Computed values

HSE06 hybrid DFT gives rhombohedral ordered Mg0.5Hg0.5Te (space group R3m, No. 160) a calculated E_g (direct) of 1.03 eV, a calculated band-gap energy (incl. SOC) of 0.73 eV and a calculated minimum direct band gap with spin-orbit coupling of 0.73 eV.
r2SCAN+U shifted to the HSE06 gap predicts that Na2FeCl4 (space group Pbam) has a refractive index at 589 nm for light polarized along a of 1.73, a b-axis refractive index at 589 nm of 1.75 and a refractive index n_c at 589 nm of 1.75.
r2SCAN meta-GGA predicts that tetragonal Au2Nb (space group I4/mmm, No. 139) has a G of 48.7 GPa, an elastic modulus (E) of 133 GPa, a Poisson ratio of 0.37, a crystal density of 15.4 g cm⁻³, a B of 171 GPa and an A^U of 0.40.
r2SCAN+rVV10 predicts that the 155Gd Mössbauer spectrum of Gd3Au3Bi4 (space group I-43d) has a Gd Mössbauer isomer shift with respect to a source in SmPd3 of 0.58 mm/s, a Gd quadrupole coupling constant of 2.01 mm/s and a main component V_zz of the EFG tensor at Gd of 4.56 ×10²¹ V/m².
r2SCAN meta-GGA gives MgAs2O6 (space group P63/mcm) a formation energy of -1.72 eV/atom.
r2SCAN+U gives MnTiGeO6 (space group P42nm) a depth of the opposite-spin VBM below the overall VBM of 0.08 eV and a CBM offset between the two spin channels of 0.84 eV.
r2SCAN + spin-orbit coupling predicts that triclinic BiO5PPb (space group P-1, No. 2) has a r2SCAN band gap with spin-orbit coupling of 3.59 eV.
r2SCAN+U predicts that Na3TbMo2O6 (space group C2/m) has a hole eff. mass (13° from a) of 3.6 m₀, a m_h* (∥ b) of 4.4 m₀ and a m_h* (13° from c*) of 5.2 m₀.
r2SCAN+rVV10 predicts that rhombohedral K4Se8U3Zr (space group R-3m, No. 166) has a DOS at the Fermi level (SOC included) of 0.35 per eV per atom.
r2SCAN meta-GGA predicts that orthorhombic Ca2ScSe3 (space group Fddd, No. 70) has an ω_p of 2.90 eV, a root-mean-square Fermi velocity of 4.24 ×10⁵ m/s, a figure of merit ρ_0λ of 25.7 ×10⁻¹⁶ Ω m², a lowest plasma frequency ω_p of 2.80 eV, a maximum Drude plasma frequency of 3.00 eV and a ρ_0λ along the best axis of 23.9 ×10⁻¹⁶ Ω m².
r2SCAN meta-GGA predicts that monoclinic Al2Mg3Zn4 (space group C2/m, No. 12) has a lightness in the CIE L*a*b* color space of 92, a CIELAB a* of -1, a b* (CIELAB color) of 1 and a C*_ab of 2.
r2SCAN meta-GGA predicts that Ca2NiSn6 (space group Amm2) has an average Ca Bader charge of 1.39 e, an average Ni Bader charge of -0.63 e and an average Sn Bader charge of -0.36 e.